Simulation summary

* Hf2ZrTiN4 (space group P4mm): r2SCAN electronic density of states near the Fermi level (within about 0.2 eV) 0.355 states/eV per atom
* AlBNP (space group Pmm2, #25): PBEsol electronic density of states near the Fermi level (within about 0.2 eV) 0.175 states/eV per atom, average v_F 8.369 10⁵ m/s, direction-averaged Drude plasma frequency 5.690 eV, directionally averaged resistivity–mean free path product 14.00 10⁻¹⁶ Ω m²
* L12 scandium trialuminide (space group Pm3̄m, #221), on the lattice of ScGa3: r2SCAN electronic density of states near the Fermi level (within about 0.2 eV) 0.287 states/eV per atom
* Al₃CoNiPt (space group P4mm, #99): r2SCAN electronic density of states near the Fermi level (within about 0.2 eV) 0.433 states/eV per atom
* rock-salt lanthanum antimonide, -1% biaxial strain in the (001) plane: PBEsol (remark: doubtful) electronic density of states near the Fermi level (within about 0.2 eV) 0.161 states/eV per atom
* C₂HfW (space group P3̄m1, #164), on the lattice of HfTaC2: LDA electronic density of states near the Fermi level (within about 0.2 eV) 0.417 states/eV per atom, average v_F 3.731 10⁵ m/s
* TaTiC2 (space group P-6m2): r²SCAN+SOC electronic density of states near the Fermi level (within about 0.2 eV) 0.273 states/eV per atom, average v_F 6.273 10⁵ m/s
* C₄Si₃W (space group P3m1, #156): PBE electronic density of states near the Fermi level (within about 0.2 eV) 0.226 states/eV per atom